Formula & System & Method & Remark & Result \\
\hline
am-SiO$_{2}$ with a surface OH concentration of 4.1 per nm² & surface O atom (bonded to Si, and to B of the adsorbate; 2.3 Å below the adsorbate-free surface's top heavy atom) beside reacted BF3 (split into BF2 (on O) and F (on Si)), adsorbed at a surface density of 0.69 × 10¹⁴ per cm² & r2SCAN ΔSCF on r2SCAN+rVV10 geometries & its lab check passed, but had no case like this; one small patch, and a learned potential made the glass; the surface is metastable, as it has a lower form; other products may be lower & core-level O 1s binding energy (from the vacuum level of the adsorbate-free surface, calibrated to one measured line) 538.72 eV; core-level O 1s binding-energy shift (relative to the substrate's own line) 0.51 eV; initial-state part of the O 1s shift (relative to the substrate's own line) 0.21 eV; final-state (screening) part of the O 1s shift (relative to the substrate's own line) 0.30 eV \\
pristine surface of amorphous Al$_{2}$O$_{3}$ & surface O atom (bonded to 2 Al, and to Ti of the adsorbate; 0.1 Å above the adsorbate-free surface's top heavy atom; one of 2 alike) beside reacted TiCl4 (split into Cl3Ti (on Al and O) and Cl (on Al)), adsorbed at a surface density of 0.90 × 10¹⁴ per cm² & HSE06 ΔSCF on r2SCAN+rVV10 geometries & its lab check passed, but had no case like this; one small patch, and a learned potential made the glass; other products may be lower & core-level O 1s binding energy (from the vacuum level of the adsorbate-free surface, calibrated to one measured line) 537.22 eV; core-level O 1s binding-energy shift (relative to the substrate's own line) 0.39 eV \\
am-HfO$_{2}$ with a surface OH concentration of 6.7 per nm² & surface O atom (bonded to O and 3 Hf; 4.6 Å below the adsorbate-free surface's top heavy atom; one of 2 alike) beside reacted XeF2 (split into Xe (with no bond to the surface) and 2 × F (on Hf)), adsorbed at a surface density of 0.84 × 10¹⁴ per cm² & PBEsol ΔSCF on r2SCAN+rVV10 geometries & its lab check passed, but had no case like this; one small patch, and a learned potential made the glass; other products may be lower; less sure, as electrons probably drifted into a level that the hole pulls down & core-level O 1s binding energy (from the vacuum level of the adsorbate-free surface, calibrated to one measured line) 536.83 eV; core-level O 1s binding-energy shift (relative to the substrate's own line) 2.32 eV \\